First-principles data

With r²SCAN, we obtain for an In atom (bonded to 5 O; to 6 O without the defect; 2.23 Å from the defect) at an O vacancy (charge +2; the missing O was bonded to 2 In and 2 Ga; nearest metals In at 2.2 Å, Ga at 2.2 Å, Ga at 2.3 Å, In at 2.4 Å and In at 3.0 Å) in amorphous In-Ga-Zn oxide (In:Ga:Zn = 3:2:1) (remark: not checked against measurements; a learned potential made the glass; includes a lasting rearrangement of the glass; without the cell's charged background, about 0.2 eV higher per unit of positive charge; with the core hole its sign may differ) an initial-state In 1s core-level shift (CLS) from the mean In binding energy in the defect-free film of 0.34 eV and an In 1s binding energy shift without final-state effects, relative to the same atom in the absence of the defect of 0.47 eV.
Calculations on the H–vacancy complex (H_i–V_N) in β-trisilicon tetranitride (space group #176) (charge +1, spin 1/2, on the N site with 3 Si at a mean 1.73 Å, about Cs symmetry, nucleus: N with 3 Si at 1.70 to 1.73 Å, 4.67 Å from the atom with the most spin) with HSE06 (remark: this charge is never the stable one) yield an a_iso(¹⁴N) of 11.5 MHz, a nitrogen-14 anisotropic hyperfine parameter (A∥ − a)/2 of 1.83 MHz, a ¹⁴N nuclear quadrupole coupling constant of -2.09 MHz, a nuclear quadrupole coupling asymmetry η of 0.19, a spin density integrated over the atom's Voronoi cell of 0.034 electrons and a s-orbital spin population in the atom's PAW sphere of 0.004 electrons.
Calculations on AlF on Ru(0001) (periodic surface cell of 1.02 square nanometres) with RPBE//rev-vdW-DF2 (remark: not checked against measurements) yield an integral adsorption energy per adsorbate at 1.0 nm⁻² (negative if bound) of -2.54 eV, an integral adsorption energy per adsorbate at 7.9 nm⁻² (negative if bound) of -2.82 eV, an integral adsorption energy per adsorbate at 11.8 nm⁻² (negative if bound) of -2.71 eV, an integral adsorption energy per adsorbate at 13.8 nm⁻² (negative if bound) of -2.47 eV, an integral adsorption energy per adsorbate at 14.7 nm⁻² (negative if bound) of -2.36 eV and an integral adsorption energy per adsorbate at 15.7 nm⁻² (negative if bound) of -2.28 eV.
Calculations on C on O's site next to a vacancy of O in monoclinic HfO2 (space group P21/c) (charge +1, spin 1/2, on the O site with 4 Hf at a mean 2.20 Å and the O site with 3 Hf at a mean 2.08 Å, about C1 symmetry, nucleus: Hf with 5 O at 2.04 to 2.17 Å and 1 C at 2.16 Å, 2.16 Å from the atom with the most spin) with PBEsol on HSE06 geometries (remark: this charge is never the stable one; the isotropic part lacks core polarization) yield an A_iso(¹⁷⁷Hf) of 15.6 MHz and a dipolar ¹⁷⁷Hf hyperfine coupling constant T (A∥ = a_iso + 2T) of 4.14 MHz.
Calculations on lanthanum- and aluminum-doped HfO2 in the nonpolar Pbcn o-phase (6.25% and 6.25% of cation sites, respectively) with a compensating oxygen deficiency of 3.12% of the O sites (zero external stress, random alloy modelled by one Hf28La2Al2O62 SQS) with r2SCAN+rVV10 yield an effective coordination number of lanthanum of 5.7, an average first-shell bond length of La of 2.369 Å, an effective coordination number of hafnium of 5.7, an average first-shell bond length of Hf of 2.076 Å, an effective coordination number of aluminum of 4.4 and an average first-shell bond length of Al of 1.840 Å.
With r²SCAN, we obtain for interstitial H next to interstitial H in α-quartz SiO2 (space group P3221) (net spin 1 μB at charge -1 and 0 μB at charge -2) (remark: one charge is never the lowest (negative U); the pair isn't bound at some charges; one vibration describes it poorly; such values missed their lab check) a HR factor, q = -1, starting at the q = -2 geometry of 62, an effective harmonic phonon energy of the q = -1 potential energy curve in the -1/-2 configuration coordinate diagram of 31 meV, a HR factor, q = -2, starting at the q = -1 geometry of 46, an effective harmonic phonon energy of the q = -2 potential energy curve in the -1/-2 configuration coordinate diagram of 47 meV and a 0 K emission peak width (FWHM) for capture of a VBM hole by the -2 charge state of 0.58 eV.
With CCSD(T)//ωB97X-D3(BJ), we obtain for the gas-phase dissociative electron attachment e⁻ + SiCl2(OMe) → SiCl(OMe) + Cl⁻ (remark: not checked against measurements) a 0 K thermochemical limit for the reaction of -0.89 eV.
Calculations on Al on Ga's site next to a vacancy of Zn in InGaZnO4 (space group P2/m) (Ga and Zn ordered in rows, charge -1, spin 1/2, about C1 symmetry, nucleus: Ga with 5 O at 1.87 to 2.15 Å, 1.9 Å from the atom with the most spin) with HSE06 (remark: this charge is never the stable one; the isotropic part lacks core polarization) yield a principal value of A(⁶⁹Ga) closest to zero of -94.7 MHz, a middle principal value of A(⁶⁹Ga) by magnitude of -96.6 MHz and a largest-magnitude principal value of the ⁶⁹Ga hyperfine tensor of -98.9 MHz.
With r2SCAN+rVV10, we obtain for an unsupported (-111) nanosheet comprising 5 cationic layers of m-Hf0.5Zr0.5O2 (P21/c) (alternating Hf and Zr planes, 4 O replaced by NH per 44 Å² cell on each surface) (remark: not checked against measurements; sensitive to the arrangement of H) an average bond length of 3-fold coordinated O at the surface with the higher vacuum level of 2.12 Å, a ⟨q_Bader⟩ of O bound to 3 cations at the higher-E_vac surface of -1.33 e, an average bond length of 4-fold coordinated O at the surface with the higher vacuum level of 2.20 Å and a ⟨q_Bader⟩ of O bound to 4 cations at the higher-E_vac surface of -1.36 e.
With transition-state theory on r2SCAN+rVV10, we obtain for the reaction HfCp(OMe)3 → C8H13HfO3* + H* (by C-H scission; HfCp(OMe)3 = (cyclopentadienyl)trimethoxohafnium) at a full inhibitor layer of (dimethylamino)trimethylsilane (bound by SiMe3(NMe2) → SiC5H14N* + ½ H2; 2.0 per nm²), less one molecule per cell, on bare W(110) (1.48 nm² cell, gas at 10 Pa) (remark: not checked against measurements; with estimated vibrations) an Arrhenius activation energy of the reaction from the adsorbed state at 250 °C of 0.72 eV, a base-10 logarithm of the Arrhenius A factor for reaction from the adsorbed precursor state in s⁻¹ at 250 °C of 13.1, a log10 of the surface reaction rate constant relative to the adsorbed state, k in s⁻¹, T = 250 °C of 6.1 and a log10 of the reaction probability per impingement at T = 250 °C of 0.0.
With r2SCAN+rVV10, we obtain for an O atom (bonded to Ru) of intact adsorbed RuO4 on bare Ir(111) (coverage 0.98 per nm²) (remark: at best metastable, as a reacted form is lower) an O–Ru bond length of 1.67 Å and a vertical distance above the highest heavy atom of the adsorbate-free surface of 3.7 Å.
Calculations on the gas-phase reaction Ba(acac)2 + H2O → Ba(OH)(acac) + Hacac (acac: acetylacetonato) with ωB97M(2)//PBE0-D3(BJ) (remark: not checked against measurements) yield a 298 K reaction enthalpy of 105.8 kJ/mol.